Task: estimate the r2SCAN+rVV10 result for chalcopyrite ZnSiAs2 [I-42d].
Answer: net magnetic moment 0.0 μB per atom

Task: estimate the G0W0 from r2SCAN (with r2SCAN's spin-orbit coupling added) result for Al2OSe2 [P-3m1, #164].
Answer: theoretical least direct gap by G0W0 with spin-orbit coupling 5.33 eV and theoretical excess of the least direct gap over the band gap by G0W0 with spin-orbit coupling 0.00 eV

Task: estimate the DFT-r2SCAN result for copper silicide (Cu2Si) [Fm-3m, #225].
Answer: volume 14 Å³ per atom

Q: What does DFT-r2SCAN give for the (0001) surface of zirconium oxide (Zr3O2) [R-3c, #167]?
A: The surface energy is 1.8 J/m².

Task: estimate the linear response in r2SCAN result for C4OTi5 [I4/m, #87] (spin-orbit: if heavy).
Answer: electron-phonon coupling λ 0.34

Q: What does DFT-r2SCAN give for technetium germanide (TcGe) [P213, #198]?
A: The formation energy is -0.2 eV per atom.

Q: What does DFT-r2SCAN give for the (111) surface of indium chromium telluride (InCr2Te4) [Fd-3m, #227]?
A: The work function is 4.4 eV.

Q: What does DFT-r2SCAN give for the (1-11) surface of mercury titanium oxide (HgTi2O5) [P-1, #2]?
A: The surface energy is 0.4 J/m².

Q: What does r2SCAN+U give for Ag2Mg2Fe(AsO4)3 [C2/c]?
A: The density is 5.16 g/cm³ and the energy above competing phases is -15 meV/atom.

Task: estimate the DFT-r2SCAN result for kesterite Ag2CdSe4Sn.
Answer: density 5.64 g/cm³, energy above competing phases -12 meV/atom and cohesive energy 2.94 eV/atom
Experiment gives Ag2CdSe4Sn (orthorhombic, Cmc21) a density of 5.821 g/cm³ (calculated from X-ray lattice parameters).

Q: What does r2SCAN+D4 give for SiTe [Cmc21, #36]?
A: The density is 4.46 g/cm³ and the energy above competing phases is 63 meV/atom.

Task: estimate the DFT-r2SCAN result for RuAl4 intermetallic [Cmmm, #65].
Answer: density 4.28 g/cm³, cohesive energy 4.47 eV/atom and states at Fermi level 0.391 per eV per atom